## tetragonal K$_{2}$TeO$_{2}$F$_{4}$ (I4/m)
DFT-HSE06 results
ΔE$_{f}$: -2.13 eV/atom

## tetragonal CaLuSeS (P4mm)
SevenNet-0 (machine-learned potential) results
ΔE$_{f}$: -1.87 eV/atom

## monoclinic C$_{6}$Cl$_{4}$BrNO (P2$_{1}$)
DFT (LDA) results
ΔE$_{f}$: -0.13 eV/atom

## tetragonal Ti$_{2}$Fe$_{2}$RhPdAl$_{2}$ (P$\bar{4}$m2)
mBEEF results
remark: doubtful: it includes the strain energy of another functional's geometry
ΔE$_{f}$: -0.79 eV/atom

## orthorhombic CoAgInBi (Pmn2$_{1}$)
DFT-PBEsol results
ΔE$_{f}$: 0.18 eV/atom

## orthorhombic ordered In$_{0.5}$Ga$_{0.5}$As (Imma)
DFT-HSE06 results
remark: doubtful: it includes the strain energy of another functional's geometry
ΔE$_{f}$: -0.04 eV/atom

## tetragonal MoPt$_{4}$Ni$_{3}$ (I4/mmm)
BLYP results
remark: doubtful: it includes the strain energy of another functional's geometry
ΔE$_{f}$: -0.10 eV/atom

## ε-Au$_{3}$In
DFT-r2SCAN results
ΔE$_{f}$: -0.14 eV/atom

## HfTiMo2Si4 (Pmm2)
DFT-r2SCAN results
ΔE$_{f}$: -0.32 eV/atom

## monoclinic MoW$_{3}$SSe$_{7}$ (Cm)
PET-MAD-S 1.6 (machine-learned potential) results
remark: doubtful: it includes the strain energy of another functional's geometry
ΔE$_{f}$: -0.68 eV/atom

## orthorhombic Hf$_{2}$TiNi$_{4}$Ge$_{4}$ (Immm)
r2SCAN+rVV10 results
ΔE$_{f}$: -0.68 eV/atom

## SrGaBO4 (Pnma)
DFT-r2SCAN results
ΔE$_{f}$: -2.70 eV/atom

## MgB2O4 (I4/m)
RPA@r2SCAN results
ΔE$_{f}$: -2.62 eV/atom

## monoclinic CrTi$_{3}$P$_{4}$ (P2/m)
DFT-PBEsol results
remark: not the ground state
ΔE$_{f}$: -1.02 eV/atom

## tetragonal PbZnTe$_{2}$ (P4/mmm)
vdW-DF-C09 results
remark: doubtful: it includes the strain energy of another functional's geometry
ΔE$_{f}$: 0.02 eV/atom

## monoclinic Pt$_{2}$NiAg$_{3}$ (C2/m)
PET-OMat-S (machine-learned potential) results
ΔE$_{f}$: 0.03 eV/atom

## Nb5Cr4 (I4/mmm)
DFT-PBEsol results
ΔE$_{f}$: 0.08 eV/atom

## tetragonal Au$_{8}$Ge (I4/mmm)
DFT-PBEsol results
ΔE$_{f}$: 0.03 eV/atom

## ZrTi3Si3Ge (Pm)
PET-OMat-S (machine-learned potential) results
ΔE$_{f}$: -0.75 eV/atom

## orthorhombic AuS$_{2}$Cl (C222$_{1}$)
r2SCAN+D3(BJ) results
ΔE$_{f}$: -0.25 eV/atom

## rhombohedral In$_{2}$Al$_{5}$As$_{4}$Sb$_{3}$ (R3m)
DFT-HSE06 results
remark: doubtful: it includes the strain energy of another functional's geometry
ΔE$_{f}$: -0.39 eV/atom

## orthorhombic FePtPd$_{3}$Mn$_{3}$ (Pmm2)
SevenNet-0 (machine-learned potential) results
remark: not the ground state
ΔE$_{f}$: -0.15 eV/atom

## orthorhombic Zr$_{2}$Ti$_{2}$Au (Cmmm)
DFT (LDA) results
remark: doubtful: it includes the strain energy of another functional's geometry
ΔE$_{f}$: -0.16 eV/atom

## trigonal Ba$_{2}$CoZnO$_{2}$S$_{2}$ (P3m1)
WC results
ΔE$_{f}$: -1.60 eV/atom

## PS2 (C2)
r2SCAN+D3(BJ) results
ΔE$_{f}$: -0.19 eV/atom

## orthorhombic Pd$_{3}$Al$_{5}$ (Pmmm)
MACE-MPA-0 (machine-learned potential) results
ΔE$_{f}$: -0.62 eV/atom

## cubic GaCdBi$_{2}$ (Fm$\bar{3}$m)
DFT-r2SCAN results
ΔE$_{f}$: 0.22 eV/atom

## cubic Ni$_{2}$AuSn (F$\bar{4}$3m)
PET-OMat-S (machine-learned potential) results
ΔE$_{f}$: 0.03 eV/atom

## hexagonal ScCr$_{2}$B$_{6}$ (P6/mmm)
DFT (LDA) results
remark: doubtful: it includes the strain energy of another functional's geometry
ΔE$_{f}$: -0.54 eV/atom

## cubic TiRh$_{2}$Al (Fm$\bar{3}$m)
DFT-PBEsol results
ΔE$_{f}$: -0.98 eV/atom

## tetragonal MgC$_{4}$O$_{4}$ (I4$_{1}$/amd)
MS0 results
remark: doubtful: it includes the strain energy of another functional's geometry
ΔE$_{f}$: -1.02 eV/atom

## Hf2AlSi2 (Immm)
RPA@r2SCAN results
ΔE$_{f}$: -0.57 eV/atom